Formula	Symmetry	Method	Debye temperature derived from elastic moduli [K]
Sr₃Se₂Te	P-3m1	r²SCAN	249.4
Ba₂MgS₃	Immm	PBEsol	263.4
ordered Ga₀.₄Al₀.₆N	Imm2	PET-OMat-S (machine-learned potential)	767.7
Sr₄CdS₅	I4/mmm	PBEsol	319.7
HfScCu	I4mm	PBEsol	279.6
WPtNi₂	I-4m2	PBEsol	379.4
LiAcPb₂Se₄	I4/mmm	PBEsol	202.3
CaYC4	Cmmm	PBEsol	461.2
Si₃GeSn₂	I-4m2	PBEsol	352.3
ZnGaAsO	Pca2₁	PBEsol	339.8
Ag₂GeSSe₂	Imm2	PBEsol	179.5
Pt₂AgIn	P4/mmm	HSE06	258.6